Calculated properties

crystal; symmetry; functional; shear modulus μ [GPa]; E-modulus [GPa]; Poisson ratio (ν); mass per unit volume [g/cm3]; incompressibility K [GPa]; universal anisotropic index; expt.
zirconium molybdate (ZrMo2O8); C2/m, monoclinic; r²SCAN+rVV10; 27.6; 63.9; 0.16; 4.35; 20.7; 3.5; "bulk modulus = 19.1 GPa (δ); ZrMo2O8 (monoclinic, C2/c): density = 4.771 g/cm³ (powder, X-ray density, X-ray diffraction)"